Simulation summary

compound	space group	system	theory	remark	result
SiBr4 adsorbate on non-crystalline Al2O3 with an areal density of 7.2 OH groups per nm²	-	undissociated, 0.90 molecules/nm²	r2SCAN+rVV10	one small patch, and a learned potential made the glass; the surface is metastable, as it has a lower form; at best metastable, as a reacted form is lower in r2SCAN+rVV10	shortest Si-O bond length between adsorbate and surface 1.71 Å; O-H(surf)···Br hydrogen bond length (shortest, H···Br) 2.27 Å; maximum change in Br–Si bond length upon adsorption 0.277 Å
AlN	-	nitrogen–aluminum divacancy (V_N–V_Al), charge -1, spin 1/2, about Cs symmetry, nucleus: N with 4 Al at 1.84 to 1.93 Å, 3.13 Å from the atom with the most spin, mean of 2 alike	r2SCAN on HSE06 geometries	in a test radical the isotropic part was over 25% off the all-electron value	¹⁴N Fermi contact hyperfine constant 7.12 MHz; b(¹⁴N) in A∥ = a + 2b 1.70 MHz
gaseous GaMe2(OSiH3)⁺	-	doublet, cation of: dimethyl(siloxo)gallium	ωB97X-D3(BJ)	-	shortest distance from the central gallium atom to a ligand carbon atom 1.928 Å; center-to-ligand d_max(Ga–C) 2.253 Å; distance between Ga and O 1.709 Å; C-Ga-C bond angle 107 degrees; smallest C–Ga–O valence angle 103 degrees; largest C–Ga–O bond angle 149 degrees
α-quartz SiO2	-	oxygen monovacancy (V_O), overall spin moment 0 μB when the defect charge is +2, 1 μB when it is +1	DD-r2SCAN	one charge is never the lowest (negative U); such values missed their lab check	E_em^vert (e⁻ capture, initial q = +2) 2.59 eV; vertical optical transition energy for electron ionization at q = +1 8.08 eV; vertical emission energy for radiative hole capture at charge state +1 2.50 eV; vertical photoionization energy for hole emission from charge state +2 7.99 eV
cubic C	Fd-3m	vacancy-mediated tin diffusion on the carbon sublattice, path: the lowest for long-range travel, charge -2	r2SCAN meta-GGA	depends on the cell's size; a rival form or path lies close; this method missed its lab check	activation energy for migration under hydrostatic strain, volume change -1.5% 10.163 eV; activation energy for migration under hydrostatic strain, volume change +1.5% 9.654 eV; lowest migration barrier over all orientations under -2% biaxial strain in the (001) plane 9.684 eV; lowest migration barrier over all orientations under +2% biaxial strain in the (001) plane 8.912 eV; minimum hopping barrier among orientations at ε = -1% under uniaxial stress σ ∥ [110] 9.721 eV; minimum hopping barrier among orientations at ε = +1% under uniaxial stress σ ∥ [110] 9.818 eV
amorphous Si3N4 film surface with NH2 and NH site densities of 4.3 and 4.3 nm⁻², respectively	-	reaction N-H* + CoCp(CO)2 → N-Co(CO)2* + CpH (CoCp(CO)2 = dicarbonyl(cyclopentadienyl)cobalt), 1.16 nm² of surface per supercell	r2SCAN+rVV10	this method missed its lab check on barriers; its edge-sharing tetrahedra may be unusually reactive; one patch of a glass that a learned potential made; the slab has a lower form	reaction barrier from the adsorbed state 1.77 eV; ΔE‡ relative to the separated reactants 1.02 eV
dissociative electron attachment to gas-phase TiCl4 yielding Cl⁻ and TiCl3	-	-	ωB97M-V//ωB97X-D3(BJ)	not checked against measurements; unsure, as CCSD(T) disagrees	minimum energy thermochemically required for the reaction at 0 K 0.03 eV
Pca2_1 HfO2 (010) slab in vacuum (6 cation layers)	-	polar c direction, relaxed lateral lattice parameters, as-cut area basis, both faces bare	HSE06 on r2SCAN+rVV10 geometries	not checked against measurements; the k-mesh can miss a band edge	E_ea relative to the bulk conduction-band edge (mean of both sides) 2.52 eV